DFT results

Calculations on monoclinic BaSrSc2Se6 (Cm, monoclinic) with GGA-PBEsol yield a volume of 28.0 Å³/atom.
With r²SCAN, we obtain for orthorhombic AuAs (Cmcm, orthorhombic) a volume of 21.6 Å³/atom.
Calculations on trigonal Hf4TiS6Se4 (P3m1, trigonal) with rVV10 yield a volume of 23.3 Å³/atom.
Calculations on FeGe2 (I4/mcm) (+0.8% biaxial strain in the (110) plane) with r²SCAN yield a volume of 14.6 Å³/atom.
With LDA, we obtain for cubic MgCu2Zn (Fm-3m, cubic) a volume of 12.8 Å³/atom.
Calculations on rhombohedral Rb4SeTe (R-3m, rhombohedral) with mBEEF yield a volume of 48.4 Å³/atom.
With SCAN+rVV10, we obtain for ZnIn2SiO6 (R-3) a volume of 10.3 Å³/atom.
With rev-vdW-DF2, we obtain for tetragonal HfZrIn (P4/nmm, tetragonal) a volume of 23.1 Å³/atom.
With SevenNet-0 (machine-learned potential), we obtain for tetragonal Na2PbOTe (P4/mmm, tetragonal) a volume of 22.6 Å³/atom.
Calculations on tetragonal LuOsSi3 (I4mm, tetragonal) with optB86b-vdW yield a volume of 16.9 Å³/atom.
Calculations on trigonal Ga4N3As (P3m1, trigonal) with SevenNet-l3i5 (machine-learned potential) (remark: doubtful: it relaxed to a cell whose proportions differ from the given one's by over 8%) yield a volume of 13.7 Å³/atom.
With HSE, we obtain for monoclinic Cu3AgIn (Cm, monoclinic) a volume of 15.0 Å³/atom.